With HSE06, we obtain for a Ni atom occupying a Zr lattice site in monoclinic zirconium dioxide (space group P2₁/c, no. 14) (charge +1, spin 1/2, about C1 symmetry, nucleus: Ni with 6 O at 1.84 to 2.05 Å, part of the defect, 1.93 Å from the atom with the most spin) (remark: transition-metal guests' couplings missed their lab check; a lower, rearranged state exists; much of the isotropic part may be the PAW potential's error; the orbital term is left out, and may be large) an A_iso(⁶¹Ni) of 18.2 MHz.